copper titanium telluride Cu₂TiTe₃ in P2₁/m / r2SCAN+D3(BJ) / lattice parameter a: 7.498 Å / b: 3.844 Å / lattice parameter c: 10.34 Å / mass per unit volume: 6.436 g/cm3 / average nearest-neighbor distance: 2.589 Å / interaxial angle β in the conventional cell: 105.0 deg
Ba3Rh2O7 in I4/mmm, neutral Ba vacancy (12-fold site), 24-atom cell / HSEsol / total magnetic moment per cell: 6.075 Bohr magnetons / highest spin magnetic moment among all atomic sites: 0.755 Bohr magnetons
Sc-Pd compound Sc₃Pd₇ in C2/m, (100) surface plane, 7.0 Å film / MACE-MPA-0 (machine-learned potential) / surface energy γ: 1.33 J/m²
cobalt chromium oxide CoCrO₄ in Cmcm, (110) surface plane, 13.4 Å film / DFT (r2SCAN) (remark: doubtful: the cell isn't fully relaxed) / E_vac − E_VBM: 5.11 eV
Pt-Pd-In compound Pt₂Pd₄In in C2/m, (110) surface plane, 10.7 Å film / DFT (r2SCAN) / work function Φ: 4.81 eV
TaW7 in Pm-3 / DFT-PBEsol (remark: doubtful) / near-Fermi-level density of states (DOS, window half-width ≈ 0.4 eV): 0.489 states/eV per atom
TiPtSe₃Te in P3m1, neutral vacant Se site (site 1 of 3), 24-atom cell / rVV10 (remark: doubtful: the average over energy may be far from the value at the Fermi level itself, and can even change the other way) / near-Fermi-level density of states (DOS, window half-width ≈ 0.4 eV): 0.597 states/eV per atom
Y₆GeP₂Se₃ in P-1, neutral Se self-interstitial, 36-atom cell / DFT (r2SCAN) / largest host-atom relaxation distance: 0.346 Å